Q: What does r2SCAN+U give for ZnSc2CrO6 [P-1] (remark: the magnetic order is undecided)?
A: The highest magnetic moment on any atom is 1.51 Bohr magnetons and the magnetic polarization J is 0.20 T.

Task: estimate the DFT (r2SCAN) result for CaRu₂O₅ [Pnma].
Answer: crystal density 6.22 g/cm3, signed distance to the hull of all other phases (positive above) 59 meV/atom and atomization energy per atom 5.30 eV per atom

Q: What does DFT (r2SCAN) give for the Ra₂Ge(110) surface [Fm-3m]?
A: The E_surf is 0.4 J/m^2.

Task: estimate the DFT (r2SCAN) result for Cu4MoO5 [I-4].
Answer: magnetization M 0.0 μ_B/atom